Compound	Space group	System	Theory	Remark	Result
scandium trialuminide	Pm-3m, #221	freestanding (111) thin film (t = 4.01 nm), 17 atomic layers, 300 K, current along [10-1], by projection on atomic spheres	r2SCAN	-	share of the ballistic conductance carried by surface states (over 75% of their weight within 5 Å of the surface) 9 %
Al-substituted rutile TiO2 (12-f.u. supercell, 4 Al_Ti, 2 oxygen vacancies)	-	one quasi-random cell, stress-free	LDA	not checked against measurements	energy relative to 0.667 rutile TiO2 + 0.167 corundum Al2O3 311.0 meV per formula unit
nonpolar o-phase (Pbcn) Hf0.5Zr0.5O2 (001) film with 8 layers of metal ions and vacuum on both sides	-	indexed on a 5.0 × 5.7 × 5.2 Å cell, Hf and Zr in alternate planes, bare	r2SCAN on r2SCAN+rVV10 geometries	not checked against measurements	surface energy (mean of both faces) 1.72 J/m²; energy relative to the bulk monoclinic (P21/c) phase 485.2 meV per cation; energy of the crystal that it was cut from relative to the bulk monoclinic (P21/c) phase 107.5 meV per cation; magnitude of the difference between its faces' vacuum levels 0.00 eV
amorphous Si3N4 with 4.3 NH2 and 4.3 NH per nm²	-	reaction [CHO2]* + Ru(EtCp)2 → EtCp* + [CHO2]Ru(EtCp) (Ru(EtCp)2 = bis(ethylcyclopentadienyl)ruthenium) at a full inhibitor layer of HCOOH (bound by HCOOH + NH2* → CHO2* + NH3; 4.3 per nm²), less one molecule per cell,, 1.16 nm² cell	ωB97M-V//r2SCAN+rVV10	not checked against measurements; a higher saddle may lie on the way; from a constrained structure, not a true saddle; its edge-sharing tetrahedra may be unusually reactive; one patch of a glass that a learned potential made; the slab has a lower form	transition-state energy (relative to the separated reactants) 3.32 eV
amorphous In-Ga-Zn-O (In:Ga:Zn = 4:2:3)	-	O atom (bonded to 2 In and 2 Ga; 2.94 Å from the defect) at an O vacancy holding two H (charge 0; as two H on metals; the missing O was bonded to 3 In and 1 Zn; nearest metals Zn at 2.1 Å, In at 2.2 Å, In at 2.3 Å, In at 2.5 Å and Zn at 3.1 Å)	LAK on r2SCAN geometries	such values missed their lab check; a learned potential made the glass	quadrupole coupling C_Q of ¹⁷O 3.52 MHz
silver	Fm-3m, #225	exchange of a solute Re atom with a neighboring Ag vacancy, 2.9 Å jump with fractional vector 0, 0.5, 0.5	RPBE + a wind-force scattering model	the same calculation in r2SCAN missed its lab check; the functionals differ widely; not relaxed in its magnetic state	electron-wind coefficient K, the wind's effective charge times the resistivity (negative if pushed along the electron flow) (current along the jump) -589 μΩ cm
HF on the Al-terminated (100) surface of RuAl	-	-	RPBE//rev-vdW-DF2	the same calculation in rev-vdW-DF2 missed its lab check on binding energies; some starts fell apart, so it may be short-lived	harmonic free energy of adsorption at 10 Pa (200 °C) 0.79 eV; harmonic free energy of adsorption at 10 Pa (300 °C) 0.98 eV; harmonic free energy of adsorption at 10 Pa (400 °C) 1.17 eV
Si2N2O	Cmc21	Al on Si's site next to a vacancy of N, charge -1, spin 1/2, about C1 symmetry, nucleus: Si with 1 O at 1.65 Å and 2 N at 1.74 to 1.77 Å, 2.99 Å from the atom with the most spin	PBEsol on HSE06 geometries	the isotropic part lacks core polarization	isotropic ²⁹Si hyperfine coupling a -606 MHz; axial ²⁹Si hyperfine coupling b (A∥ = a + 2b) -29.1 MHz
Ru substituting for Al at the Σ3 (112)[1-10] symmetric tilt grain boundary in CsCl-type RhAl	-	substituting on the most compressed Al site, one solute atom per 0.87 nm²	r2SCAN	not checked against measurements; a lower, rearranged form isn't counted	segregation energy from a substitutional site in bulk RhAl (negative if bound) -0.16 eV
amorphous In-Ga-Zn-O (In:Ga:Zn = 2:1:1)	-	Zn atom (bonded to 4 O at 1.89 to 2.13 Å), defect-free, quenched sample 5	r2SCAN with semicore states	such values missed their lab check; a learned potential made the glass	quadrupole coupling C_Q of ⁶⁷Zn -26.4 MHz
amorphous InGaO_x (In/Ga = 3/1)	-	O atom (bonded to 3 In at 2.05 to 2.08 Å), defect-free, quenched sample 3	LAK on r2SCAN geometries	such values missed their lab check; a learned potential made the glass	quadrupole coupling C_Q of ¹⁷O 4.70 MHz
bare W(100)	-	one impact of a neutral 15 eV He atom, incident along the normal, on a line that passes 1.16 Å from W at the top and 1.63 Å from W at the top, slab at 0 K, depths below the host's highest atom, negative above it	r2SCAN molecular dynamics	one trajectory, not a mean	depth of the projectile (at 0.5 fs) -3.32 Å; depth of the projectile (at 2.9 fs) -2.67 Å; depth of the projectile (at 5.3 fs) -2.02 Å; depth of the projectile (at 7.8 fs) -1.37 Å; depth of the projectile (at 10.5 fs) -0.73 Å; depth of the projectile (at 13.9 fs) -0.17 Å
α-quartz silica	-	Ge on the Si site paired with a native O interstitial (Ge_Si–O_i), charge +1, spin 1/2, about C1 symmetry, nucleus: Si with 4 O at 1.61 to 1.64 Å, 3.22 Å from the atom with the most spin	HSE06	the isotropic part lacks core polarization	isotropic ²⁹Si hyperfine coupling a -0.34 MHz; axial ²⁹Si hyperfine coupling b (A∥ = a + 2b) -0.36 MHz
single Ru atom on freestanding 1T-SnS2 monolayer with two S vacancies at nearest sites on opposite faces	-	-	HSE06+rVV10 on r2SCAN+rVV10 geometries	the same calculation in r2SCAN+rVV10 missed its lab check	binding energy (at its deepest site, against the free atom, positive if bound) 5.68 eV; energy relative to the free atom (at the transition state for passing through) -3.78 eV; energy relative to an adatom on the pristine sheet (at its deepest site) -1.53 eV; energy relative to an adatom on the pristine sheet (at the transition state for passing through) 0.37 eV
Si(001) with an overlayer of Si4O5N2	-	Si atom (bonded to 2 O at 1.60 to 1.61 Å and 2 N at 1.73 to 1.86 Å; 2.2 Å from the defect's centre; 2.0 Å into the amorphous Si4O5N2 from the interface) at interstitial H (charge +1; at the interface) in a stack	PBEsol ΔSCF on HSE06 geometries	atoms' shifts narrowly missed their lab check; one small model of the interface; the frozen core made Si's shifts 12% too large in test molecules; includes this model's interface dipole	core-level Si 2p binding-energy shift (relative to the mean line inside the Si without the defect) 4.04 eV; initial-state part of the Si 2p shift (relative to the mean line inside the Si without the defect) 2.48 eV; final-state (screening) part of the Si 2p shift (relative to the mean line inside the Si without the defect) 1.56 eV
amorphous In-Ga-Zn-O (In:Ga:Zn = 5:1:6)	-	Zn atom (neighbours O at 1.90, 1.93 and 1.96 Å; nearest metal Zn at 2.97 Å; 1.92 Å from the defect) with the most spin in its sphere at an O vacancy (charge +1; the missing O was bonded to 4 Zn; nearest metals Zn at 1.8 Å, Zn at 1.8 Å, Zn at 1.9 Å, Zn at 2.1 Å and Ga at 3.4 Å)	r2SCAN	a learned potential made the glass; it may ionize in a larger cell; this form is never the stable one in HSE06	net s spin on the atom (in its PAW sphere) 0.032 electrons; net p spin on the atom (in its PAW sphere) 0.038 electrons; net d spin on the atom (in its PAW sphere) 0.012 electrons
aqueous cleavage of the Hf-O bond of Hf(OH)3-OZr(OH)3 (a cluster model of doped or mixed HfO2) by H3PO4	-	3 further explicit waters, etchant at 1 mol/L, an alternative to the lowest path found, a path on which the metal first binds the new group	LC-ωPBE-D3(BJ)/SMD//B3LYP-D4	this method missed its lab check; the metal has fewer neighbors than in many solids, so may react far more easily than its film; the metal may hold too few waters; ωB97M-V's barriers on metals are below measured ones; forms with a further bridge, which can be much lower, were left out	Gibbs energy barrier at 25 °C (largest rise from the reactants or any minimum reached first) 84.9 kJ/mol
Br atom elimination from BHBr2 upon gas-phase electron capture to leave the BHBr⁻ anion	-	-	r2SCAN-D4//ωB97X-D3(BJ)	not checked against measurements	thermochemical threshold energy at 0 K 3.67 eV
a single Cu adatom at a close-packed step, with Zn in every second site of its edge, of Cu(100)	-	-	transition-state theory on PBEsol with r2SCAN+rVV10's prefactor	the same calculation in r2SCAN+rVV10 missed its lab check on barriers; the added element's arrangement is assumed	rate per path of descending the step by a hop (25 °C) 0.0059 s⁻¹; rate per path of descending the step by a hop (100 °C) 5.6 s⁻¹; rate per path of descending the step by a hop (250 °C) 14000 s⁻¹; rate per path of descending the step by a hop (400 °C) 1.1e+06 s⁻¹
one Pd atom on free-standing monolayer 1H-WSe2 with one Se vacancy in the upper face	-	at the transition state for passing through	r2SCAN+rVV10	-	deformation energy of the sheet 5.83 eV
otherwise H-covered Si(001)-2×1 with unrebonded SB steps	-	reaction CH3* + H* → CH4(g) (recombinative desorption) at two neighbouring atoms of a step's edge (Si-CH3 and Ge-H), 4.73 nm² cell	RPBE//r2SCAN+rVV10	r2SCAN+rVV10 missed its lab check on barriers; a spin crossing wasn't calculated; a state with two lone dangling bonds may have a lower, spin-polarized form; its electronic state is in doubt	reverse barrier (from the adsorbed products) 1.35 eV
gallium nitride	-	B on the Ga site (BGa), neutral, 1e20 defects/cm³, averaged over directions	HSE06 (partly with r2SCAN force constants) + T-matrix and Boltzmann transport	the same calculation in r2SCAN missed its lab check; from a small supercell, whose images affect the defect strongly	lattice thermal conductivity at 300 K (free paths limited by boundaries to 20 nm) 17.4 W/(m K); lattice thermal conductivity at 300 K (free paths limited by boundaries to 100 nm) 41.0 W/(m K); lattice thermal conductivity at 300 K (free paths limited by boundaries to 1000 nm) 87.0 W/(m K)
two-atom system of uncharged Sc and As in free space	-	lowest electronic state found, the interaction energy over the bare nuclei's repulsion	scalar-relativistic r2SCAN	not checked against measurements	screening function (0.6 Å apart) 0.0407; screening function (0.7 Å apart) 0.0287; screening function (0.8 Å apart) 0.0209; screening function (0.9 Å apart) 0.0153; screening function (1 Å apart) 0.0110; screening function (1.1 Å apart) 0.00781
CH3CH* + O* → CH2CH* + OH* on Mo(111)	-	-	harmonic transition-state theory on RPBE//rev-vdW-DF2	-	log10 of the forward rate constant in s⁻¹ (200 °C, per site at unit coverages) 3.1; log10 of the forward rate constant in s⁻¹ (300 °C, per site at unit coverages) 4.7; log10 of the forward rate constant in s⁻¹ (400 °C, per site at unit coverages) 5.8; log10 of the backward rate constant in s⁻¹ (300 °C, per site at unit coverages) 6.2